Calculated properties

## pyrite-type GeN2, (0 0 1) slab, 4.7 Å thick film
r²SCAN results
theoretical minimum direct energy gap: 2.051 eV